DFT results

Butanoic acid adsorbed on methylated amorphous SiO2 (a model of SiOCH), with 2.8 Si-CH3 and 1.4 OH per nm² (1.45 nm² cell) was studied in transition-state theory on ωB97M-V//r2SCAN+rVV10 (remark: not checked against measurements; one patch of a glass that a learned potential made; the slab may have a lower form), where its kB T² d ln k_des/dT for molecular desorption at 250 °C equals 0.87 eV, its common logarithm of k_des in s⁻¹ for the molecularly adsorbed species leaving intact at 150 °C equals 7.6, its common logarithm of k_des in s⁻¹ for the molecularly adsorbed species leaving intact at 250 °C equals 9.6, its common logarithm of k_des in s⁻¹ for the molecularly adsorbed species leaving intact at 350 °C equals 10.9 and its common logarithm of k_des in s⁻¹ for the molecularly adsorbed species leaving intact at 450 °C equals 11.8.